DFT results

(100) LiF, ligand transfer F* + Ti(NMe2)4 → NMe2* + TiF(NMe2)3, which hands NMe2 to a top Li atom (originally bonded to 5 F), surface area of 1.18 nm² per cell
functional: r2SCAN+rVV10
remark: this method missed its lab check on barriers; a higher saddle may lie on the way; a lower path may exist; crowded by its periodic images; the saddle may be that of another motion
barrier height measured from the adsorbed state: 2.00 eV
apparent activation barrier relative to the separated reactants: 1.41 eV
reverse reaction barrier with an intermediate as the initial state: 0.05 eV

acetic acid adsorbed on AlN(10-10), with one NH2 on each top Al and one H on each top N, coverage 1.08 per nm², reacted: split into C2H3O2 (unbound) and H (on N), 1 O-H bond opened
functional: rev-vdW-DF2//r2SCAN+rVV10
remark: not checked against measurements; other products may be lower
reactive adsorption energy relative to the gas-phase molecule (negative = exothermic): -1.13 eV

Si (space group Fd-3m), substitutional Te on the Si site at a perfect screw dislocation, Burgers vector 1/2⟨110⟩, line along ⟨110⟩, core structure: glide set, reconstructed with a double period, one defect per 15.4 Å of line
functional: dielectric-dependent r2SCAN hybrid on r2SCAN geometries
remark: the same calculation in r2SCAN missed its lab check
dislocation binding energy with the Fermi level at the middle of the band gap, positive if attractive, defect charge +2 in the bulk and +1 at the dislocation core: 0.91 eV

amorphous HfO2 between TaN(001) electrodes with 4.8 more O per nm², O atom (bonded to 1 Hf at 1.98 Å and 3 Ta at 2.06 to 2.49 Å; 1.1 Å from the defect's centre; 1.2 Å outside the electrode's outer plane) at an N vacancy (0.3 Å outside the electrode's outer plane) in a stack
functional: r2SCAN ΔSCF
remark: atoms' shifts narrowly missed their lab check; one small model of the interface; the stack has a lower, rebuilt form; includes a wider rearrangement of the stack; atoms move off their sites; the oxide's binding energies are probably too high
O 1s core-electron binding energy (CEBE) from the Fermi level, with one-line calibration to experiment: 531.30 eV

amorphous multicomponent oxide with In, Ga and Zn cations in a mole ratio of 2:1:1, Ga atom (bonded to 5 O at 1.83 to 2.19 Å), non-defective cell, melt-quench realization 8
functional: LAK on r2SCAN geometries
remark: such values missed their lab check; a learned potential made the glass
C_Q (e²qQ/h) of ⁷¹Ga: -20.0 MHz

a-TiSi2O6, one CO molecule, at one cell's bottleneck, in a ring of 1 Ti, 7 Si and 8 O atoms, centred 1.7 Å from the nearest atom of the undisturbed glass, closest contact O to O 2.58 Å
functional: PBE0-D3(BJ) on r2SCAN+rVV10 geometries
remark: not checked against measurements; a learned potential made the glass
permeation energy barrier ΔE_perm (top of the easiest pathway through the glass, with the free gas as zero): 0.94 eV
E_a for diffusion (highest transition state on the easiest route through the glass vs. the most stable site): 1.44 eV

amorphous oxide of In and Zn in the atomic ratio 1:5, In atom (with a share of the trapped electrons; neighbours O at 2.15, 2.20, 2.22 and 2.28 Å; nearest metal Zn at 2.74 Å; 2.74 Å from the defect) at an O vacancy holding one H (charge -1; as H on metal; the missing O was bonded to 1 In and 3 Zn; nearest metals Zn at 1.8 Å, Zn at 2.0 Å, Zn at 2.2 Å, In at 2.7 Å and Zn at 3.0 Å)
functional: LAK ΔSCF on r2SCAN geometries
remark: not checked against measurements; a learned potential made the glass; it may ionize in a larger cell; metals trap two of the electrons, and in HSE06 such forms are almost never as stable as charge +1; includes a lasting rearrangement of the glass; without the cell's charged background, about 0.2 eV higher per unit of positive charge
In 3d binding energy relative to the average for indium in the defect-free film: -0.43 eV

wurtzite-type ZnO with cobalt substituted on 25% of the cation sites, stress-free, Zn36Co12O48 SQS supercell, one configuration
functional: HSE06
remark: not checked against measurements; an electronic state is unsure
piezoelectrically stiffened longitudinal sound velocity along the c axis: 6.44 km s⁻¹

α-quartz SiO2(0001) with a geminal silanol density of 9.7 nm⁻², etch step (*O)2SiF2 + HF(g) + MeOH(g) → (*O)SiF3 + *OH + CH3OH(g) (HF breaking the Si-O back bond, with MeOH as the proton's relay), simulation cell of 1.44 nm²
functional: r2SCAN+rVV10
remark: not checked against measurements
pre-reaction coadsorption energy of the two molecules (negative values indicate binding): -1.54 eV
net energy change from isolated reactants to isolated products: -0.09 eV
energy of the separated products relative to the separated reactants for the best site found: -0.44 eV
energy of reaction from infinitely separated reactants to surface-bound products prior to desorption: -0.66 eV

Si vacancy with added 4 H near the interface of HfO2/SiO2 on Si(001), 3.0 Å into the silicon from its upper (001) interface with SiO2 (interface 1)
functional: HSE06
remark: one site in one model
total spin moment in charge state 0: 0.00 Bohr magnetons

reaction Cu(vtms)* → Cu* + vtms* on Al/Cu-terminated θ-CuAl2(101), vtms: vinyltrimethylsilane, SiC5H12
functional: RPBE//rev-vdW-DF2
remark: this method puts whole depositions too far uphill
reaction energy for separately adsorbed reactants and products: 0.00 eV

bare Mo(110), surface Mo atom (bonded to 10 Mo, and to 2 C of the adsorbate; 0.1 Å above the adsorbate-free surface's top heavy atom) beside intact adsorbed RuCp2, coverage 0.89 per nm²
functional: r2SCAN+rVV10
remark: partly dissociated, with a bond stretched by over 18%
shortest Mo-Mo bond distance: 2.64 Å
longest Mo–Mo bond length: 3.17 Å
minimum Mo–C bond distance to the adsorbed species: 2.28 Å
longest surface–adsorbate Mo–C bond: 2.54 Å

monoclinic HfO2 (space group P2_1/c), La atom occupying a Hf lattice site adjacent to an In atom occupying a Hf lattice site, charge -1, spin 1/2, about C1 symmetry, nucleus: Hf with 7 O at 2.01 to 2.34 Å, 2.17 Å from the atom with the most spin
functional: r2SCAN on HSE06 geometries
remark: this charge is never the stable one
Voronoi spin population of the atom: -0.015 electrons

3C-SiC (space group F-43m), C on Si's site next to interstitial H, 3C polytype, charge 0, spin 1/2, about C3v symmetry, nucleus: C with 1 C at 1.57 Å and 3 Si at 1.90 to 1.95 Å, 1.57 Å from the atom with the most spin, mean of 3 alike
functional: HSE06
isotropic ¹³C hyperfine coupling constant: -13.6 MHz
dipolar ¹³C hyperfine coupling constant T (A∥ = a_iso + 2T): 1.70 MHz
Voronoi spin population of the atom: 0.014 electrons
s-orbital spin population in the atom's PAW sphere: -0.002 electrons
PAW-sphere p spin population of the atom: -0.006 electrons

amorphous In-Ga-Zn oxide (In:Ga:Zn = 10:1:1), In atom (bonded to 6 O; 2.76 Å from the defect) at interstitial H (charge -1; as a hydroxyl; nearest metals In at 2.6 Å, In at 2.6 Å, In at 2.7 Å, In at 2.8 Å and In at 3.1 Å)
functional: LAK on r2SCAN geometries
remark: such values missed their lab check, which had only other elements; a learned potential made the glass; it may ionize in a larger cell; metals trap two of the electrons, and in HSE06 such forms are almost never as stable as charge +1
¹¹⁵In C_Q: -102 MHz

Sc-Al compound ScAl (space group Pm-3m), Mn atom occupying an Al lattice site
functional: RPBE on r2SCAN geometries
Mn site moment, m(Mn): 2.68 Bohr magnetons

Al(C2H5)3 adsorbed on Al-terminated Al3Ti(110) precovered with 7.1 Br per nm², in-plane cell area 1.4 nm²
functional: optB88-vdW//rev-vdW-DF2
remark: the same calculation in rev-vdW-DF2 missed its lab check on clean surfaces; the surface itself rearranges; the layer has a lower arrangement that the search missed; the search may have missed a lower arrangement of the layer; may include a further rebuilding of the surface
binding energy to the surface (negative if bound): -0.92 eV

encounter complex of Rh(CH2CHCH2)(CO) and CH3OH en route to the oxidative-addition product RhH(CH2CHCH2)(CH3O)(CO) in the gas phase, calculated as a singlet
functional: PBE0-D3(BJ)//ωB97X-D3(BJ)
remark: not checked against measurements
enthalpy change from the free reactants at 298 K: -72.6 kJ mol⁻¹

HfO2 in the polar orthorhombic phase (space group Pca2_1, No. 29) with uncompensated V_O on 3.12% of O sites, (111) film, biaxial strain of 0%, Hf32O62 cell, uniform switching where the spacer layers take over the polar role and vice versa
functional: r2SCAN+rVV10
remark: another path to the same state is lower
transition-state cell volume normalised by the number of cation sites: 34.55 Å³
calculated energy gap (at the transition state): 1.76 eV

WSe2 monolayer, one impact of a neutral 25 eV Xe atom, incident along the normal, aimed at a point 0.1 Å from the highest W atom, on a line that passes 1.84 Å from Se at the top and 1.87 Å from Se at the top, slab at 0 K, at the moment of the greatest force on the projectile
functional: PBEsol on r2SCAN geometries
remark: not checked against measurements; one trajectory, not a mean
PE vs. resting slab + distant projectile: 13.30 eV

NbN (niobium nitride) (space group P-6m2), Bi atom occupying a Nb lattice site
functional: RPBE on r2SCAN geometries
remark: not checked against measurements
solution energy of Bi relative to bulk Bi and bulk Nb: 6.46 eV

substitutional germanium (Ge_Hf) near the interface in an amorphous HfO2-on-InGaZn4O7 stack, both layers amorphous, 1.1 Å into the amorphous HfO2 from interface 1, at a site bonded to 5 O, Fermi level at the VBM of amorphous InGaZn4O7, against Ge and hcp Hf
functional: HISS
remark: one site in one model; includes a wider rearrangement of the stack; a hybrid's energy for a metal is a doubtful reference; not checked against measurements
ΔH_f (q = +2): 2.01 eV
ΔH_f (q = 0): 5.36 eV

the reactant complex of the gas-phase protolysis Ga(C2H5)2F + HF → Ga(C2H5)F2 + C2H6, singlet
functional: ωB97M-V//ωB97X-D3(BJ)
remark: not checked against measurements
enthalpy change from the free reactants at 298 K: -51.6 kJ mol⁻¹

the reaction CH3F* → CH3* + F* on Al-terminated Ni2Al3(10-11)
functional: harmonic transition-state theory on r2SCAN+rVV10//rev-vdW-DF2
remark: the same calculation in rev-vdW-DF2 missed its lab check on barriers; a structure isn't fully relaxed
log10 of the rate constant of the forward reaction in s⁻¹ at 200 °C: 10.5
log10 of the rate constant of the forward reaction in s⁻¹ at 300 °C: 11.0
log10 of the rate constant of the forward reaction in s⁻¹ at 400 °C: 11.4
log10(k_rev/s⁻¹) at 300 °C, per site at unit coverages: -16.9
log10 of the reaction probability per gas-surface collision at 300 °C: -0.3